Within r2SCAN+rVV10, KLuS2 (R-3m) is found to have a magnetic moment of 0.00 μB/atom.
Within r2SCAN+rVV10, cubic thallium vanadium sulfide (I-43m, No. 217) is found to have a magnetic moment of 0.00 μB/atom.
BiCuHgSe3 (Pc) was studied in r2SCAN+rVV10, where its magnetic moment equals 0.00 μB/atom.
hexagonal intermetallic Mg3AuGa2Al3 (P-62m, No. 189) was studied in r2SCAN, where its magnetic moment equals 0.00 μB/atom.
tetragonal intermetallic AgAl (P4/nmm, No. 129) was studied in r2SCAN, where its magnetic moment equals 0.00 μB/atom.
Within r2SCAN, ReOsB4 (P-6m2) is found to have a magnetic moment of 0.00 μB/atom.
Within r2SCAN, Tl2O (R-3m) is found to have a magnetic moment of 0.00 μB/atom.
beta-arsenic tritelluride was studied in r2SCAN+rVV10, where its magnetic moment equals 0.00 μB/atom.
tetragonal intermetallic CaIn2Bi (P4/mmm, No. 123) was studied in r2SCAN+rVV10, where its magnetic moment equals 0.00 μB/atom.
Within HSE06, rhombohedral Li4(CN2)F2 (R-3m, No. 166) is found to have a magnetic moment of 0.00 μB/atom.
Within r2SCAN, rhombohedral yttrium cadmium tin phosphide (YCdSn3P5) (R3m, No. 160) is found to have a magnetic moment of 0.00 μB/atom.
Within r2SCAN+rVV10, orthorhombic ordered RbSb0.5P0.5 (P212121, No. 19) is found to have a magnetic moment of 0.00 μB/atom.
Within r2SCAN, rhombohedral calcium gallium niobium oxide (Ca6Ga7Nb3O24) (R-3c, No. 167) is found to have a magnetic moment of 0.00 μB/atom.
Within HSE06, monoclinic sodium strontium indium oxide (Na2SrIn2O5) (Cm, No. 8) is found to have a magnetic moment of 0.00 μB/atom.
trigonal lithium magnesium platinum antimonide (LiMg2Pt3Sb3) (P3m1, No. 156) was studied in r2SCAN, where its magnetic moment equals 0.00 μB/atom.
Within r2SCAN, Lu3N2 (R-3m) is found to have a magnetic moment of 0.13 μB/atom.
Within r2SCAN+rVV10, orthorhombic intermetallic Li6Ba2Au (Cmcm, No. 63) (remark: the magnetic order is undecided) is found to have a magnetic moment of 0.02 μB/atom.
SeBr2Cl2 (I-42m) was studied in r2SCAN+rVV10, where its magnetic moment equals 0.00 μB/atom.
Within r2SCAN, Zr3Nb6Ge2C7 (R-3m) is found to have a magnetic moment of 0.00 μB/atom.
Within HSE06, rhombohedral barium titanium tin oxide (Ba7TiSn6O21) (R-3, No. 148) is found to have a magnetic moment of 0.00 μB/atom.
Within HSE06+D3, monoclinic mercury indium selenide (C2/m, No. 12) is found to have a magnetic moment of 0.00 μB/atom.
Within r2SCAN+rVV10, trigonal calcium magnesium phosphide (Ca2MgP2) (P3m1, No. 156) is found to have a magnetic moment of 0.00 μB/atom.
Within optB86b-vdW, PdSe2 (C2/c) is found to have a magnetic moment of 0.00 μB/atom.
rhombohedral intermetallic Ca3Au4 (R-3, No. 148) was studied in r2SCAN, where its magnetic moment equals 0.00 μB/atom.